Computed values

When WO3 (R3c) is calculated with r2SCAN+rVV10, the net moment is 0.00 μB per atom.